Simulation summary

| formula | space group | theory | remark | result |
|---|---|---|---|---|
| indium silicide In₂Si | Fm3̄m, No. 225 | r²SCAN | without LO-TO splitting | highest optical phonon frequency at Γ 170 cm^-1 |
| barium calcium magnesium arsenide BaCaMg₄As₄ | Cmmm, No. 65 | PET-OMAD-S (machine-learned potential) | - | volume 23.9 Å^3/atom |